Relaxed structures from a DFT study of CHNH2 adsorbed on Al-terminated D023-ZrAl3(110)

They can include metastable forms and reference structures, such as a clean host or a free molecule. Learned potentials proposed many of the starting structures, and made any amorphous part.

A slab (Al66CH3NZr18), relaxed in rev-vdW-DF2 with the first 48 atoms held:
89
Lattice="12.1265 0 0 -0.2084 12.1247 0 0 0 25" pbc="T T F"
Al 6.063 0 6
Al 0.993 1.01 6
Al 8.05 2.021 6
Al 2.979 3.031 6
Al 10.036 4.042 6
Al 4.966 5.052 6
Al -0.104 6.062 6
Al 6.952 7.073 6
Al 1.882 8.083 6
Al 8.938 9.094 6
Al 3.869 10.104 6
Al 10.925 11.114 6
Al 3.529 0.505 7.417
Zr 10.662 1.439 7.417
Zr 5.437 2.602 7.417
Al 0.444 3.537 7.417
Al 7.502 4.546 7.417
Zr 2.508 5.481 7.417
Zr 9.41 6.644 7.417
Al 4.416 7.579 7.417
Al 11.474 8.588 7.417
Zr 6.481 9.523 7.417
Zr 1.256 10.685 7.417
Al 8.389 11.62 7.417
Al 6.063 0 8.834
Al 0.993 1.01 8.834
Al 8.05 2.021 8.834
Al 2.979 3.031 8.834
Al 10.036 4.042 8.834
Al 4.966 5.052 8.834
Al -0.104 6.062 8.834
Al 6.952 7.073 8.834
Al 1.882 8.083 8.834
Al 8.938 9.094 8.834
Al 3.869 10.104 8.834
Al 10.925 11.114 8.834
Zr 3.451 0.581 10.25
Al 10.584 1.516 10.25
Al 5.515 2.525 10.25
Zr 0.522 3.46 10.25
Zr 7.423 4.623 10.25
Al 2.43 5.558 10.25
Al 9.488 6.567 10.25
Zr 4.495 7.502 10.25
Zr 11.396 8.665 10.25
Al 6.403 9.599 10.25
Al 1.334 10.608 10.25
Zr 8.467 11.543 10.25
Al 6.063 0.004 11.583
Al 8.045 2.017 11.582
Al 10.035 4.033 11.575
Al -0.097 6.058 11.645
Al 1.861 8.062 11.624
Al 3.867 10.093 11.58
Al 1.01 1.036 11.721
Al 2.964 3.038 11.719
Al 4.973 5.08 11.728
Al 6.938 7.061 11.719
Al 8.96 9.105 11.716
Al 10.916 11.094 11.715
Zr 10.646 1.423 13.038
Zr 9.414 6.629 13.044
Zr 6.501 9.542 13.042
Zr 1.277 10.698 13.039
Zr 5.437 2.614 13.051
Zr 2.473 5.521 13.148
Al 0.47 3.462 13.345
Al 3.469 0.583 13.372
Al 7.429 4.619 13.395
Al 4.497 7.551 13.389
Al 11.479 8.601 13.36
Al 8.469 11.545 13.434
Al 6.081 0.021 14.231
Al 8.042 2.017 14.23
Al 9.993 3.99 14.222
Al 3.924 10.19 14.221
Al 2.028 8.262 14.313
Al 11.843 5.99 14.375
Al 0.997 1.026 14.539
Al 2.949 2.981 14.52
Al 5.002 5.086 14.545
Al 6.953 7.077 14.543
Al 8.99 9.085 14.541
Al 10.941 11.07 14.541
C 1.424 6.097 15.336
H 1.564 5.232 16.002
N 1.848 7.365 16.04
H 2.767 7.247 16.489
H 1.185 7.695 16.752

A slab (Al66CH3NZr18), relaxed in rev-vdW-DF2 with the first 48 atoms held:
89
Lattice="12.1265 0 0 -0.2084 12.1247 0 0 0 25" pbc="T T F"
Al 6.063 0 6
Al 0.993 1.01 6
Al 8.05 2.021 6
Al 2.979 3.031 6
Al 10.036 4.042 6
Al 4.966 5.052 6
Al -0.104 6.062 6
Al 6.952 7.073 6
Al 1.882 8.083 6
Al 8.938 9.094 6
Al 3.869 10.104 6
Al 10.925 11.114 6
Al 3.529 0.505 7.417
Zr 10.662 1.439 7.417
Zr 5.437 2.602 7.417
Al 0.444 3.537 7.417
Al 7.502 4.546 7.417
Zr 2.508 5.481 7.417
Zr 9.41 6.644 7.417
Al 4.416 7.579 7.417
Al 11.474 8.588 7.417
Zr 6.481 9.523 7.417
Zr 1.256 10.685 7.417
Al 8.389 11.62 7.417
Al 6.063 0 8.834
Al 0.993 1.01 8.834
Al 8.05 2.021 8.834
Al 2.979 3.031 8.834
Al 10.036 4.042 8.834
Al 4.966 5.052 8.834
Al -0.104 6.062 8.834
Al 6.952 7.073 8.834
Al 1.882 8.083 8.834
Al 8.938 9.094 8.834
Al 3.869 10.104 8.834
Al 10.925 11.114 8.834
Zr 3.451 0.581 10.25
Al 10.584 1.516 10.25
Al 5.515 2.525 10.25
Zr 0.522 3.46 10.25
Zr 7.423 4.623 10.25
Al 2.43 5.558 10.25
Al 9.488 6.567 10.25
Zr 4.495 7.502 10.25
Zr 11.396 8.665 10.25
Al 6.403 9.599 10.25
Al 1.334 10.608 10.25
Zr 8.467 11.543 10.25
Al 8.062 2.021 11.572
Al 10.042 4.037 11.584
Al -0.1 6.058 11.584
Al 1.884 8.086 11.584
Al 3.871 10.105 11.586
Al 5.871 12.121 11.585
Al 0.985 1.021 11.715
Al 2.978 3.028 11.707
Al 4.983 5.069 11.717
Al 6.937 7.052 11.716
Al 8.938 9.092 11.701
Al 10.899 11.101 11.769
Zr 5.47 2.592 13.034
Zr 2.507 5.505 13.04
Zr 9.422 6.624 13.04
Zr 6.463 9.514 13.037
Zr 1.28 10.682 13.039
Zr 10.674 1.424 13.161
Al 8.438 11.525 13.342
Al 3.514 0.552 13.397
Al 0.543 3.466 13.409
Al 7.447 4.606 13.413
Al 4.485 7.512 13.407
Al 11.44 8.608 13.359
Al 8.033 2.009 14.215
Al 10.051 4.049 14.236
Al -0.095 6.051 14.239
Al 1.892 8.094 14.239
Al 3.871 10.099 14.239
Al 5.868 12.114 14.239
Al 3.021 3.049 14.49
Al 4.983 5.062 14.536
Al 6.946 7.058 14.541
Al 8.94 9.085 14.502
Al 1.112 0.992 14.577
Al 10.939 10.972 14.636
C 11.027 0.594 15.526
H 10.12 0.829 16.101
N 0.125 1.079 16.273
H 0.007 2.051 16.59
H 0.37 0.505 17.089

A slab (Al66CH3NZr18), relaxed in rev-vdW-DF2 with the first 48 atoms held:
89
Lattice="12.1265 0 0 -0.2084 12.1247 0 0 0 25" pbc="T T F"
Al 6.063 0 6
Al 0.993 1.01 6
Al 8.05 2.021 6
Al 2.979 3.031 6
Al 10.036 4.042 6
Al 4.966 5.052 6
Al -0.104 6.062 6
Al 6.952 7.073 6
Al 1.882 8.083 6
Al 8.938 9.094 6
Al 3.869 10.104 6
Al 10.925 11.114 6
Al 3.529 0.505 7.417
Zr 10.662 1.439 7.417
Zr 5.437 2.602 7.417
Al 0.444 3.537 7.417
Al 7.502 4.546 7.417
Zr 2.508 5.481 7.417
Zr 9.41 6.644 7.417
Al 4.416 7.579 7.417
Al 11.474 8.588 7.417
Zr 6.481 9.523 7.417
Zr 1.256 10.685 7.417
Al 8.389 11.62 7.417
Al 6.063 0 8.834
Al 0.993 1.01 8.834
Al 8.05 2.021 8.834
Al 2.979 3.031 8.834
Al 10.036 4.042 8.834
Al 4.966 5.052 8.834
Al -0.104 6.062 8.834
Al 6.952 7.073 8.834
Al 1.882 8.083 8.834
Al 8.938 9.094 8.834
Al 3.869 10.104 8.834
Al 10.925 11.114 8.834
Zr 3.451 0.581 10.25
Al 10.584 1.516 10.25
Al 5.515 2.525 10.25
Zr 0.522 3.46 10.25
Zr 7.423 4.623 10.25
Al 2.43 5.558 10.25
Al 9.488 6.567 10.25
Zr 4.495 7.502 10.25
Zr 11.396 8.665 10.25
Al 6.403 9.599 10.25
Al 1.334 10.608 10.25
Zr 8.467 11.543 10.25
Al 6.062 0.015 11.596
Al 8.034 2.022 11.596
Al 10.045 4.04 11.581
Al -0.08 6.057 11.585
Al 1.888 8.059 11.585
Al 3.87 10.095 11.581
Al 1.004 1.02 11.731
Al 6.943 7.062 11.731
Al 8.949 9.11 11.709
Al 10.908 11.103 11.709
Al 2.961 3.034 11.756
Al 4.963 5.071 11.756
Zr 10.629 1.442 13.04
Zr 9.45 6.644 13.023
Zr 6.479 9.556 13.04
Zr 1.257 10.645 13.023
Zr 5.428 2.611 13.093
Zr 2.51 5.479 13.197
Al 3.503 0.454 13.279
Al 7.552 4.573 13.279
Al 0.491 3.441 13.401
Al 4.513 7.534 13.401
Al 11.405 8.656 13.401
Al 8.44 11.57 13.396
Al 11.987 6.077 14.226
Al 1.867 8.118 14.226
Al 6.07 0.004 14.26
Al 8.046 2.014 14.26
Al 10.054 4.04 14.252
Al 3.87 10.086 14.252
Al 0.942 0.928 14.545
Al 2.888 2.67 14.547
Al 5.326 5.15 14.547
Al 7.034 7.126 14.545
Al 8.956 9.118 14.532
Al 10.901 11.097 14.532
C 3.964 4.05 15.564
N 2.885 5.111 15.591
H 2.024 4.801 16.059
H 3.179 5.977 16.06
H 4.293 3.727 16.566

A slab (Al66CH3NZr18), relaxed in rev-vdW-DF2 with the first 48 atoms held:
89
Lattice="12.1265 0 0 -0.2084 12.1247 0 0 0 25" pbc="T T F"
Al 6.063 0 6
Al 0.993 1.01 6
Al 8.05 2.021 6
Al 2.979 3.031 6
Al 10.036 4.042 6
Al 4.966 5.052 6
Al -0.104 6.062 6
Al 6.952 7.073 6
Al 1.882 8.083 6
Al 8.938 9.094 6
Al 3.869 10.104 6
Al 10.925 11.114 6
Al 3.529 0.505 7.417
Zr 10.662 1.439 7.417
Zr 5.437 2.602 7.417
Al 0.444 3.537 7.417
Al 7.502 4.546 7.417
Zr 2.508 5.481 7.417
Zr 9.41 6.644 7.417
Al 4.416 7.579 7.417
Al 11.474 8.588 7.417
Zr 6.481 9.523 7.417
Zr 1.256 10.685 7.417
Al 8.389 11.62 7.417
Al 6.063 0 8.834
Al 0.993 1.01 8.834
Al 8.05 2.021 8.834
Al 2.979 3.031 8.834
Al 10.036 4.042 8.834
Al 4.966 5.052 8.834
Al -0.104 6.062 8.834
Al 6.952 7.073 8.834
Al 1.882 8.083 8.834
Al 8.938 9.094 8.834
Al 3.869 10.104 8.834
Al 10.925 11.114 8.834
Zr 3.451 0.581 10.25
Al 10.584 1.516 10.25
Al 5.515 2.525 10.25
Zr 0.522 3.46 10.25
Zr 7.423 4.623 10.25
Al 2.43 5.558 10.25
Al 9.488 6.567 10.25
Zr 4.495 7.502 10.25
Zr 11.396 8.665 10.25
Al 6.403 9.599 10.25
Al 1.334 10.608 10.25
Zr 8.467 11.543 10.25
Al 6.062 0.003 11.588
Al 8.049 2.022 11.585
Al 10.044 4.034 11.591
Al -0.1 6.056 11.591
Al 1.882 8.084 11.585
Al 3.863 10.112 11.588
Al 2.966 3.015 11.738
Al 4.977 5.062 11.722
Al 6.94 7.059 11.722
Al 8.95 9.103 11.722
Al 10.916 11.104 11.723
Al 1.014 1.035 11.753
Zr 5.446 2.598 13.047
Zr 2.506 5.489 13.044
Zr 6.461 9.536 13.049
Zr 10.651 1.436 13.053
Zr 9.426 6.622 13.054
Zr 1.256 10.68 13.053
Al 3.464 0.565 13.329
Al 0.492 3.485 13.303
Al 7.439 4.608 13.419
Al 4.481 7.52 13.415
Al 11.408 8.641 13.416
Al 8.44 11.552 13.415
Al 6.059 0.007 14.245
Al 8.049 2.015 14.231
Al 1.882 8.085 14.229
Al 3.857 10.103 14.247
Al 10.032 4.024 14.251
Al -0.09 6.061 14.253
Al 4.98 5.072 14.545
Al 6.945 7.066 14.534
Al 8.936 9.09 14.528
Al 10.888 11.083 14.542
Al 3 3.072 14.628
Al 0.936 0.936 14.687
C 1.883 2.022 16.06
H 0.316 3.297 16.528
H 2.638 1.432 16.611
N 1.112 2.83 16.966
H 1.646 3.506 17.517

A slab (Al66CH3NZr18), relaxed in rev-vdW-DF2 with the first 48 atoms held:
89
Lattice="12.1265 0 0 -0.2084 12.1247 0 0 0 25" pbc="T T F"
Al 6.063 0 6
Al 0.993 1.01 6
Al 8.05 2.021 6
Al 2.979 3.031 6
Al 10.036 4.042 6
Al 4.966 5.052 6
Al -0.104 6.062 6
Al 6.952 7.073 6
Al 1.882 8.083 6
Al 8.938 9.094 6
Al 3.869 10.104 6
Al 10.925 11.114 6
Al 3.529 0.505 7.417
Zr 10.662 1.439 7.417
Zr 5.437 2.602 7.417
Al 0.444 3.537 7.417
Al 7.502 4.546 7.417
Zr 2.508 5.481 7.417
Zr 9.41 6.644 7.417
Al 4.416 7.579 7.417
Al 11.474 8.588 7.417
Zr 6.481 9.523 7.417
Zr 1.256 10.685 7.417
Al 8.389 11.62 7.417
Al 6.063 0 8.834
Al 0.993 1.01 8.834
Al 8.05 2.021 8.834
Al 2.979 3.031 8.834
Al 10.036 4.042 8.834
Al 4.966 5.052 8.834
Al -0.104 6.062 8.834
Al 6.952 7.073 8.834
Al 1.882 8.083 8.834
Al 8.938 9.094 8.834
Al 3.869 10.104 8.834
Al 10.925 11.114 8.834
Zr 3.451 0.581 10.25
Al 10.584 1.516 10.25
Al 5.515 2.525 10.25
Zr 0.522 3.46 10.25
Zr 7.423 4.623 10.25
Al 2.43 5.558 10.25
Al 9.488 6.567 10.25
Zr 4.495 7.502 10.25
Zr 11.396 8.665 10.25
Al 6.403 9.599 10.25
Al 1.334 10.608 10.25
Zr 8.467 11.543 10.25
Al 6.053 0.003 11.582
Al 8.039 2.003 11.568
Al 10.045 4.05 11.574
Al 12.018 6.067 11.583
Al 1.881 8.083 11.583
Al 3.867 10.104 11.581
Al 1.001 1.022 11.717
Al 2.967 3.023 11.716
Al 6.941 7.046 11.744
Al 8.951 9.108 11.723
Al 10.915 11.108 11.717
Al 5.006 5.065 11.783
Zr 10.642 1.462 13.033
Zr 5.429 2.57 13.039
Zr 2.491 5.493 13.041
Zr 6.469 9.55 13.035
Zr 1.269 10.672 13.041
Zr 9.426 6.648 13.064
Al 3.469 0.542 13.382
Al 0.492 3.476 13.392
Al 4.498 7.507 13.375
Al 11.432 8.649 13.387
Al 8.454 11.58 13.394
Al 7.34 4.71 13.89
Al 6.066 0.001 14.227
Al 8.032 2.053 14.208
Al 10.02 4.053 14.22
Al -0.1 6.063 14.228
Al 1.888 8.085 14.238
Al 3.87 10.099 14.235
Al 0.987 1.01 14.523
Al 2.922 2.948 14.522
Al 9.018 9.167 14.527
Al 10.926 11.124 14.523
Al 7.083 7.336 14.645
Al 4.664 4.968 14.718
C 6.308 5.253 15.727
H 6.639 4.404 16.346
N 6.647 6.564 16.394
H 7.475 6.484 16.996
H 5.882 6.954 16.955
